DFT-r2SCAN gives Be on Ga's site next to interstitial Be in wurtzite GaN (space group P63mc) (charge +1, Cs symmetry, atom: the defect's Be with the longer distance to its nearest N, with 4 N, 1 Be and 3 Ga as neighbours) an on-site IFC along the stiffest principal axis (rest of the lattice fixed) of 17.8 eV/Å², a self-force constant along the middle principal axis with the rest of the lattice frozen of 13.8 eV/Å² and an on-site force constant along the softest direction (all other atoms fixed) of 6.57 eV/Å². LAK on r2SCAN geometries predicts that an O atom (bonded to 4 In; to 3 In without the defect; 3.78 Å from the defect) at interstitial H (charge +1; as a hydroxyl; nearest metals In at 2.6 Å, In at 2.6 Å, Zn at 2.7 Å, In at 2.8 Å and In at 3.3 Å) in amorphous oxide with a metal composition of In:Ga:Zn = 10:1:1 (remark: such values missed their lab check; a learned potential made the glass) has a ¹⁷O C_Q of 2.15 MHz. DFT-PBEsol predicts that the band of the skeletal bend at N bonded to two C, Ge and Hf (mixed with the skeletal bend at Ge bonded to three Ge and N; skeletal bend at CH2 bonded to C and N; the 3rd highest in wavenumber of 3 such; one mode per cell) at the reacting site after the step Hf(NEtMe)4 → Hf(NEtMe)3* + NEtMe* on clean Ge(100)-p(2×2) with buckled dimers (1.3 nm² cell) (remark: not checked against measurements; another conformer than in r2SCAN+rVV10; the product may have lower forms) has an IR band intensity per simulation cell (electric field along the surface normal) of 0.4 km/mol. PBE0-D3(BJ) on r2SCAN+rVV10 geometries gives the reaction Al-O + H2 → Al-H + H-O of one molecule with one Al-O bond in a-LaAlO3 (at one 1.78 Å bond picked as typical, with the attacked Al bonded to 4 O, and the leaving O to 2 Al and 1 La at angles of 114° and 122° to the bond) (remark: the same calculation in r2SCAN+rVV10 missed its lab check on reaction energies; a learned potential made the glass; other bonds change too; the search is unsure in glasses with a metal) a reaction energy relative to the gas-phase molecule and the pristine glass (negative = exothermic) of 1.44 eV. HSE06 on r2SCAN geometries predicts that an O atom (bonded to 1 In, 1 Ga and 2 Zn; 3.21 Å from the defect) at an O vacancy (charge 0; the missing O was bonded to 2 In, 1 Ga and 1 Zn; nearest metals In at 2.3 Å, In at 2.4 Å, Zn at 2.5 Å, Ga at 3.0 Å and Zn at 3.2 Å) in amorphous In-Ga-Zn oxide (In:Ga:Zn = 2:1:3) (remark: such values missed their lab check; a learned potential made the glass) has a ¹⁷O C_Q of -3.43 MHz. DFT-r2SCAN predicts that a free-standing 1.18 nm thick (001) film of W2N (space group No. 141) (18 atomic layers, both faces W-terminated and cut 0.14 Å above the next N layer) has a relaxed d_1,2 (top layer = 1, negative for inverted layer order) of -0.254 Å, a relaxed interlayer distance between layers 2 and 3 from the top of 0.350 Å and a relaxed interlayer distance between layers 3 and 4 from the top of 1.618 Å. r2SCAN on r2SCAN+rVV10 geometries predicts that a surface O atom (bonded to 2 Hf, and to Ti of the adsorbate; level with the adsorbate-free surface's top heavy atom) beside reacted TiI4 (split into I3Ti (on Hf and O) and I (on Hf)) on bare monoclinic HfO2(-111) (coverage 0.76 per nm²) (remark: other products may be lower) has a Bader charge on O in the ground state of -1.26 e and a Bader charge on core-ionised O, counting the hole's positive charge of -0.81 e. HSE06 on r2SCAN geometries gives bulk AlSb (F-43m) in which O substitutes for 6.25% of the Sb (N_O = 1.1×10²¹ cm⁻³) (periodic array of neutral dopants, at the undoped r2SCAN+rVV10 lattice, site symmetry 3m, no spin-orbit coupling) (remark: not checked against measurements) an O character of the CBM of 0.6 % and a CBM spin splitting (minority − majority) of 0.049 eV. DFT-r2SCAN predicts that a Zn atom (bonded to 5 O; 4.00 Å from the defect) at an O vacancy (charge 0; the missing O was bonded to 1 Ga and 2 Zn; nearest metals Zn at 1.3 Å, Ga at 1.6 Å, Zn at 2.2 Å, Zn at 3.4 Å and Ga at 3.4 Å) in amorphous Ga-Zn oxide (Ga:Zn = 1:2) (remark: not checked against measurements; a learned potential made the glass; with the core hole its sign may differ) has an initial-state Zn 1s core-level binding energy shift relative to the Zn average in the defect-free film of 0.03 eV and an initial-state Zn 1s core-level binding energy shift relative to the same atom in the defect-free structure of 0.14 eV. LAK on r2SCAN geometries predicts that an O atom (bonded to 1 In and 3 Zn; 3.30 Å from the defect) at interstitial H (charge -1; as a hydroxyl; nearest metals Zn at 2.2 Å, Zn at 2.2 Å, Zn at 2.6 Å, In at 2.7 Å and In at 2.9 Å) in amorphous In-Zn oxide (In:Zn = 1:2) (remark: such values missed their lab check; a learned potential made the glass; it may ionize in a larger cell; metals trap two of the electrons, and in HSE06 such forms are almost never as stable as charge +1) has a ¹⁷O C_Q of -1.38 MHz. PBE0-D3(BJ)/SMD//B3LYP-D4 with no outer waters predicts that the aqueous conversion of [Hf(C2H2O3)(H2O)6]²⁺ (dodecahedral, singlet, ligand bound by 1 alcohol O and 1 carboxyl O) to [Hf(C2H3O3)(OH)(H2O)5]²⁺ (dodecahedral, singlet, ligand bound by 1 alcohol OH and 1 carboxyl O, protonated at coordinated alcohol O) (balanced by liquid water; ligand, in any protonation state: glycolate) (remark: not checked against measurements) has a standard Gibbs free energy change at 25 °C of 5.7 kJ mol⁻¹. r2SCAN on r2SCAN+rVV10 geometries predicts that a surface O atom (bonded to 5 La; 3.3 Å below the adsorbate-free surface's top heavy atom) beside the adsorbed product of the step O-H* + AlCl3 → O-AlCl2* + HCl on hydroxylated hexagonal La2O3(0001) with a surface OH concentration of 10.0 × 10¹⁴ cm⁻² (coverage 0.83 per nm²) (remark: one of several forms of this termination; the surface is metastable, as it has a lower form; the product may have lower forms) has a Bader charge on O in the ground state of -1.39 e.